First-principles data

Task: estimate the DFT (r2SCAN) result for CaHfRu6B4 [No. 47].
Answer: fraction of incident solar radiation absorbed by a flat surface 40 %, LSPR quality factor −ε′/ε″ (λ = 800 nm) 0.72, reflectance at 800 nm 66 %, T_vis (daylight, 10 nm thick film) 33 % and reflectance contrast between polarisations at 800 nm 21 points

Task: estimate the DFT (r2SCAN) result for Sc2Fe3Si5 [No. 128].
Answer: fraction of incident solar radiation absorbed by a flat surface 51 %, LSPR quality factor −ε′/ε″ (λ = 633 nm) 0.00, reflectance at 633 nm 48 %, reflectance contrast between polarisations at 633 nm 4 points and second-largest principal plasma energy ħω_p as a fraction of the largest 0.50

Task: estimate the DFT (r2SCAN) result for Y3GeC [No. 221].
Answer: fraction of incident solar radiation absorbed by a flat surface 55 %, LSPR quality factor −ε′/ε″ (λ = 633 nm) 0.00, reflectance at 633 nm 44 %, reflectance contrast between polarisations at 633 nm 0 points and second-largest principal plasma energy ħω_p as a fraction of the largest 1

Task: estimate the r²SCAN+rVV10 result for ZrAs2 [No. 62].
Answer: fraction of incident solar radiation absorbed by a flat surface 48 %, LSPR quality factor −ε′/ε″ (λ = 633 nm) 0.00, reflectance at 633 nm 49 %, T_vis (daylight, 10 nm thick film) 19 % and reflectance contrast between polarisations at 633 nm 1 points

Task: estimate the DFT (r2SCAN) result for Heusler LuPd2In.
Answer: fraction of incident solar radiation absorbed by a flat surface 32 %, LSPR quality factor −ε′/ε″ (λ = 633 nm) 1.63, reflectance at 633 nm 74 %, T_vis (daylight, 10 nm thick film) 56 %, reflectance contrast between polarisations at 633 nm 0 points and average interband ε2 from 800 to 2500 nm 25.2

Task: estimate the DFT (r2SCAN) result for NaCa2Mg5Pd2 [P4/mbm].
Answer: fraction of incident solar radiation absorbed by a flat surface 20 %, LSPR quality factor −ε′/ε″ (λ = 633 nm) 2.36, reflectance at 633 nm 82 %, T_vis (daylight, 10 nm thick film) 51 %, reflectance contrast between polarisations at 633 nm 2 points and second-largest principal plasma energy ħω_p as a fraction of the largest 0.97

Task: estimate the DFT (r2SCAN) result for MgAlSi [No. 62].
Answer: fraction of incident solar radiation absorbed by a flat surface 33 %, LSPR quality factor −ε′/ε″ (λ = 300 nm) 1.34, reflectance at 300 nm 75 % and T_vis (daylight, 10 nm thick film) 18 %

Task: estimate the DFT (r2SCAN) result for RbAu5 [No. 191].
Answer: fraction of incident solar radiation absorbed by a flat surface 42 %, LSPR quality factor −ε′/ε″ (λ = 555 nm) 0.00, reflectance at 555 nm 47 %, T_vis (daylight, 10 nm thick film) 36 % and reflectance contrast between polarisations at 555 nm 46 points

Task: estimate the DFT (r2SCAN) result for MgIn2 [No. 139].
Answer: fraction of incident solar radiation absorbed by a flat surface 12 %, LSPR quality factor −ε′/ε″ (λ = 633 nm) 2.47, reflectance at 633 nm 90 %, T_vis (daylight, 10 nm thick film) 14 %, reflectance contrast between polarisations at 633 nm 5 points and second-largest principal plasma energy ħω_p as a fraction of the largest 1

Task: estimate the DFT (r2SCAN) result for PdAs2 [No. 205].
Answer: fraction of incident solar radiation absorbed by a flat surface 42 %, LSPR quality factor −ε′/ε″ (λ = 633 nm) 0.00, reflectance at 633 nm 58 %, T_vis (daylight, 10 nm thick film) 13 %, reflectance contrast between polarisations at 633 nm 0 points and average interband ε2 from 800 to 2500 nm 29.3

Q: What does DFT (r2SCAN) give for Ca2AuIn [P4/mmm]?
A: The fraction of incident solar radiation absorbed by a flat surface is 30 %, the LSPR quality factor −ε′/ε″ (λ = 555 nm) is 1.18, the reflectance at 555 nm is 66 %, the T_vis (daylight, 10 nm thick film) is 50 % and the reflectance contrast between polarisations at 555 nm is 11 points.

Q: What does DFT (r2SCAN) give for MgPdIn [Pnma]?
A: The fraction of incident solar radiation absorbed by a flat surface is 31 %, the LSPR quality factor −ε′/ε″ (λ = 633 nm) is 0.61, the reflectance at 633 nm is 62 %, the T_vis (daylight, 10 nm thick film) is 27 % and the reflectance contrast between polarisations at 633 nm is 27 points.

Task: estimate the DFT (r2SCAN) result for B2 CoGa [No. 221].
Answer: fraction of incident solar radiation absorbed by a flat surface 48 %, LSPR quality factor −ε′/ε″ (λ = 555 nm) 0.00, reflectance at 555 nm 47 %, T_vis (daylight, 10 nm thick film) 30 %, reflectance contrast between polarisations at 555 nm 4 points and second-largest principal plasma energy ħω_p as a fraction of the largest 1

Task: estimate the DFT (r2SCAN) result for Li2Cd2In [No. 166].
Answer: fraction of incident solar radiation absorbed by a flat surface 32 %, LSPR quality factor −ε′/ε″ (λ = 250 nm) 2.33, reflectance at 250 nm 75 % and T_vis (daylight, 10 nm thick film) 18 %

Q: What does DFT (r2SCAN) give for Nb3Mo2 [No. 139]?
A: The fraction of incident solar radiation absorbed by a flat surface is 32 %, the LSPR quality factor −ε′/ε″ (λ = 633 nm) is 0.12, the reflectance at 633 nm is 61 % and the VLT of a 10 nm film is 16 %.

Q: What does DFT (r2SCAN) give for HfCuSi [Pnma]?
A: The fraction of incident solar radiation absorbed by a flat surface is 49 %, the LSPR quality factor −ε′/ε″ (λ = 633 nm) is 0.00, the reflectance at 633 nm is 48 %, the reflectance contrast between polarisations at 633 nm is 6 points and the second-largest principal plasma energy ħω_p as a fraction of the largest is 0.77.